DFT (r2SCAN) gives a neutral lead-site vacancy (next to 4 Se and 2 Te) in Pb6SSe2Te3 (P1, No. 1) (vs. pure elements, 24 atoms/cell) (remark: doubtful: it includes the strain energy of another functional's geometry) a formation energy of 2.02 eV.
SCAN predicts that a neutral scandium-on-iridium antisite in Sc3Ir2In3 (P-62m, No. 189) (vs. pure elements, 24 atoms/cell) (remark: doubtful: it includes the strain energy of another functional's geometry) has a formation energy of 1.92 eV.
r2SCAN+SOC predicts that a neutral In interstitial in MgZr5In6 (P-1) (24-atom cell, from the pure elements) (remark: doubtful: it includes the strain energy of another functional's geometry) has a formation energy of 2.21 eV.
DFT (r2SCAN) gives a neutral tantalum-site vacancy (site 1 of 2) in YScTa2O8 (P2, No. 3) (vs. pure elements, 24 atoms/cell) a formation energy of 18.36 eV.
SevenNet-0 (machine-learned potential) predicts that a neutral Se vacancy in a sheet of ScSeCl (36-atom cell, from the pure elements) has a formation energy of 2.39 eV.
DFT (LDA) gives a neutral gallium-site vacancy (site 1 of 3) in Y2CoNi3Ga4 (P-4m2, No. 115) (vs. pure elements, 30 atoms/cell) (remark: doubtful: it includes the strain energy of another functional's geometry) a formation energy of 2.21 eV.
DFT (LDA) gives a neutral selenium-site vacancy (next to 3 Ti) in TiMo3Se2Te6 (P3m1, No. 156) (vs. pure elements, 36 atoms/cell) (remark: doubtful: it includes the strain energy of another functional's geometry) a formation energy of 1.21 eV.
AM05 gives a neutral Pt-on-Zn antisite (next to 8 La) in La6PtZn5 (C2/m) (36-atom cell, from the pure elements) (remark: doubtful: it includes the strain energy of another functional's geometry) a formation energy of -1.40 eV.
r2SCAN+D3(BJ) predicts that a neutral C vacancy (site 5 of 5) in Ti2Zr2MoC5 (R3m) (40-atom cell, from the pure elements) has a formation energy of 0.24 eV.
DFT (LDA) gives the neutral iron self-interstitial in Zr2FePtSb2 (I-42d, No. 122) (vs. pure elements, 24 atoms/cell) (remark: doubtful: it includes the strain energy of another functional's geometry) a formation energy of 1.67 eV.
DFT (r2SCAN) gives a neutral Bi vacancy (8-fold site) in SrMnBi2 (C2) (32-atom cell, from the pure elements) (remark: doubtful: it includes the strain energy of another functional's geometry) a formation energy of 0.82 eV.
DFT (r2SCAN) gives a neutral hafnium-site vacancy in HfNi2As2 (P-3m1, No. 164) (vs. pure elements, 30 atoms/cell) a formation energy of 3.09 eV.
DFT-PBEsol predicts that a neutral copper-site vacancy (next to 9 Al and 3 Mo) in NbMoCu2Al8 (P312, No. 149) (vs. pure elements, 36 atoms/cell) has a formation energy of 1.48 eV.
DFT-PBEsol gives a neutral Ba interstitial in NaBa2Ta3O9 (P-3m1) (30-atom cell, from the pure elements) a formation energy of 9.47 eV.
rev-vdW-DF2 predicts that a neutral Te-on-Zr antisite in ZrPt2S2Te4 (P3m1) (36-atom cell, from the pure elements) has a formation energy of 3.78 eV.
SevenNet-0+D3(BJ) (machine-learned potential) predicts that the neutral oxygen self-interstitial in Cd2InSbO6 (R3, No. 146) (vs. pure elements, 30 atoms/cell) has a formation energy of 1.58 eV.